DFT results

the reaction Al(CH3CH(CH2)CH3)3I* + ScI2* → Al(CH3CH(CH2)CH3)2I* + Sc(CH3CH(CH2)CH3)I2* on Al/Sc-terminated Al3Sc(111) by RPBE//rev-vdW-DF2 (remark: this method puts whole depositions too far uphill; an adsorbate has partly split) => reaction energy (each species adsorbed separately) -0.57 eV
quartz-type GeO2, migration of the N_O–Vac_O pair, path: the lowest for long-range travel, charge -1 by r²SCAN (remark: a rival form or path lies close; depends on the cell's size; not checked against measurements) => migration volume (positive if pressure raises the barrier) 13.7 Å³, slope of the migration barrier with tensile biaxial strain in the (001) plane -52 meV/%, slope of the migration barrier with tensile strain under uniaxial stress along [100] (minimum over orientations) -40 meV/%, slope of the migration barrier with tensile strain under uniaxial stress along [100] (maximum over orientations) -4 meV/%
Ru(10-11) with adsorbed CHCCHCHCCH by RPBE//rev-vdW-DF2 (remark: the same calculation in rev-vdW-DF2 missed its lab check on binding energies) => harmonic free energy of adsorption at 10 Pa (200 °C) -3.38 eV, harmonic free energy of adsorption at 10 Pa (300 °C) -3.05 eV, harmonic free energy of adsorption at 10 Pa (400 °C) -2.72 eV
bare α-Al2O3(0001) slab, ordered monolayer of the thiol C6HF5S (R-SH → RS* + H*, R = pentafluorophenyl, H* on a surface anion) by BEEF-vdW on rev-vdW-DF2 geometries (remark: not checked against measurements; a small difference, which magnifies errors; at one density or more, a surface atom has sunk, which raises the work function, and another form may be as low) => reaction energy per added molecule (on going from 2.04 to 2.56 per nm², negative if favourable) -1.1 eV
InGaZnO4 in a low-density amorphous state at 5.24 g/cm³, Ga atom (bonded to 4 O; 2.73 Å from the defect) at interstitial H (charge -1; as H on metal; nearest metals Ga at 1.6 Å, In at 2.7 Å, Ga at 2.7 Å, Ga at 2.9 Å and Zn at 2.9 Å) by r²SCAN (remark: not checked against measurements; a learned potential made the glass; usually not the lowest form at this charge; without the cell's charged background, about 0.2 eV higher per unit of positive charge; with the core hole its sign may differ) => initial-state Ga 1s binding-energy shift (relative to its element's mean in the defect-free film) 0.46 eV, initial-state Ga 1s binding-energy shift (relative to the same atom without the defect) -0.08 eV
interfacial Mo in the Ru(0001)/two-layer graphene coincidence supercell, 0.82 nm² per solute atom, 13:16 coincidence of surface unit cells, 13.9° in-plane rotation, strain in graphene of -1% and -1% by r²SCAN+rVV10 (remark: not checked against measurements; an idealized interface, with no sites tried inside the graphene) => segregation energy from a substitutional site in bulk Ru (negative if bound) (most stable site) -0.37 eV
interstitial H in a stack of amorphous Al2O3 between Pt(111) electrodes, 1.1 Å from the electrode's outer plane at interface 1, 9.9×10¹³ per cm² by GGA-PBEsol (remark: one site in one model; not checked against measurements) => formation energy at the electrode's Fermi level (against H2 molecules) -0.57 eV
free-standing TiO2(110) thin film (rutile, P42/mnm, 4 cation layers), biaxial strain ε = -2%, bare surfaces by HSE06 on r²SCAN+rVV10 geometries (remark: this method missed its lab check; the k-mesh can miss a band edge) => ionisation energy (from the bulk band edge, mean of both faces) 8.41 eV
α-cristobalite SiO2(101) with 4.9 single silanols per nm², loss peak (mostly the O-H stretch of weakly hydrogen-bonded OH bonded to Si) in the infrared difference spectrum (after less before, reacting groups only, field normal to the surface, 20 cm-1 line width) of the step O-H* + HfCp(NMe2)3 → O-Hf(C5H5)(NMe2)2* + HNMe2, 1.6 nm² cell by r²SCAN+rVV10 (remark: not checked against measurements; the product may have lower forms) => infrared intensity lost (per cell, as that of one line of the same height) 36 km/mol
interstitial N at the coincidence interface of Al3Sc(111) with two sheets of graphene, 0.87 nm² per solute atom, 3:16 coincidence of surface unit cells, 30° in-plane rotation, strain in graphene of 1.8% and 1.8% by r²SCAN+rVV10 (remark: not checked against measurements; an idealized interface, with no sites tried inside the graphene) => free-surface segregation energy from an interstitial site in bulk Al3Sc (negative if bound) (solute on the Al3Sc fracture surface) -0.62 eV
clean tungsten (110) surface, reaction Mo(CO)6 → Mo(CO)5* + CO* at a full inhibitor layer of 3-hexyne (bound by hexyne → C6H9* + ½ H2; 3.4 per nm²), 1.48 nm² surface unit cell, gas-phase pressure of 10 Pa by transition-state theory on rev-vdW-DF2//r²SCAN+rVV10 (remark: not checked against measurements; a structure isn't fully relaxed; from a constrained structure, not a true saddle; other bonds change too; with estimated vibrations) => log10 of the reverse rate constant in s⁻¹ (250 °C) 0.2
Si substituting for Al at the Σ3 (112)[1-10] symmetric tilt grain boundary in CsCl-type RhAl, substituting on the most compressed Al site, one solute atom per 0.87 nm² by r²SCAN (remark: not checked against measurements) => segregation energy from a substitutional site in bulk RhAl (negative if bound) -0.23 eV
amorphous In-Ga-Zn-O (In:Ga:Zn = 4:1:1), Ga atom (bonded to 4 O; 3.91 Å from the defect) at an O vacancy holding one H (charge -1; as H on metal; the missing O was bonded to 3 In and 1 Ga; nearest metals In at 1.6 Å, In at 1.7 Å, In at 2.5 Å, In at 3.3 Å and In at 3.4 Å) by r²SCAN (remark: such values missed their lab check; a learned potential made the glass; it may ionize in a larger cell; metals trap two of the electrons, and in HSE06 such forms are almost never as stable as charge +1) => quadrupole coupling C_Q of ⁷¹Ga -12.2 MHz, field-gradient asymmetry η 0.75
the gas-phase ion-pair formation e⁻ + Se(vinyl) → Se⁻ + C2H3⁺ + e⁻ by PBE0-D3(BJ)//ωB97X-D3(BJ) (remark: not checked against measurements) => thermochemical threshold energy at 0 K 9.98 eV
bond scission in SiI2N(CH3)2* yielding SiIN(CH3)2* + I* on hexagonal MoSi2(10-11) terminated by Si atoms by rev-vdW-DF2 (remark: not checked against measurements; the surface itself rearranges) => reaction energy (each species adsorbed separately) -0.94 eV
Si-Si bond scission by OH⁻(aq) across the SiF-Si dimer of the H-passivated Si9 cage cut from Si(100) to model silicon, 3 added explicit waters, c(etchant) = 1 mol/L, along the associative path by ωB97M-V/SMD//B3LYP-D4 (remark: this method missed its lab check) => electronic energy of the reactant complex relative to the separated reactants -25.5 kJ/mol, electronic energy of the first transition state relative to the separated reactants (Si-O forms and H transfer) -19.9 kJ/mol, electronic energy of the first intermediate relative to the separated reactants (adduct) -103.5 kJ/mol, electronic energy of the second transition state relative to the separated reactants (Si-Si breaks) -89.3 kJ/mol, electronic energy of the second intermediate relative to the separated reactants (with the bond broken and a new group on the center) -104.5 kJ/mol, electronic energy of the third transition state relative to the separated reactants (H transfer) -71.6 kJ/mol
gas-phase reaction GeH3(CF3) → GeH2 + CHF3 by r²SCAN-D4//PBE0-D3(BJ) (remark: not checked against measurements) => reaction enthalpy at 298 K 135.2 kJ/mol
intermediate in the aqueous cleavage of the Y-O bond of Y(OH)F(H2O)-OY(OH)2(H2O) (a cluster model of Y2O3) by HF with H3O⁺, 3 further explicit waters, etchant at 1 mol/L, its parts already together, a path on which the metal first binds the new group; at this point: with the bond whole and a new group other than water on the metal by B3LYP-D4/C-PCM => Y-O distance (bond to the leaving group) 2.259 Å
Sb(C6H4O2)(OH)2⁻ (aq), seesaw, singlet, ligand bound by 2 phenolic O; ligand, in any protonation state: catecholate by ωB97M-V/SMD//B3LYP-D4 with no outer waters => lowest Wiberg bond order from Sb to the ligand's phenolic O 0.39, highest Wiberg bond order from Sb to the ligand's phenolic O 0.56, lowest Wiberg bond order from Sb to hydroxide 0.58, highest Wiberg bond order from Sb to hydroxide 0.65
amorphous indium zinc oxide with an atomic In:Zn ratio of 1:3, 12 non-hydroxyl O atoms (those within 4 Å of the defect) at interstitial H (charge +1; as a hydroxyl; nearest metals Zn at 2.3 Å, In at 2.7 Å, Zn at 2.7 Å, Zn at 2.8 Å and In at 2.8 Å) by r²SCAN (remark: not checked against measurements; a learned potential made the glass; without the cell's charged background, about 0.2 eV higher per unit of positive charge) => mean initial-state O 1s binding-energy shift (relative to the same atoms without the defect) 0.12 eV
F-atom loss on electron ionization of gaseous MoF3Cl (products: MoF2Cl⁺ + F + 2 e⁻) by r²SCAN-D4//ωB97X-D3(BJ) (remark: not checked against measurements) => thermochemical threshold energy at 0 K 13.83 eV
gas-phase dissociation WO2(OMe)2⁻ → WO(OMe)2⁻ + O by ωB97M-V//ωB97X-D3(BJ) (remark: not checked against measurements) => dissociation energy at 0 K 7.22 eV
adsorbed F2 on a fluorinated monoclinic ZrO2 (-111) surface carrying 18.0 F atoms per nm², adsorbed as the whole molecule, 0.75 per square nanometre by r²SCAN+rVV10 (remark: the surface is metastable, as it has a lower form; at best metastable, as a reacted form is lower in r2SCAN+rVV10) => shortest nonbonded distance from adsorbate F to surface Zr 3.22 Å, largest change in F-F bond length on adsorption 0.004 Å
gas-phase reaction SiMe2Cl2 + NH3 → SiMeCl2(NH2) + CH4 by PBE0-D3(BJ) => magnitude of the transition state's imaginary frequency 1403 cm-1, N-H distance in the transition state (breaking bond) 1.228 Å, Si-C distance in the transition state (breaking bond) 2.284 Å, C-H distance in the transition state (forming bond) 1.457 Å, Si-N distance in the transition state (forming bond) 1.842 Å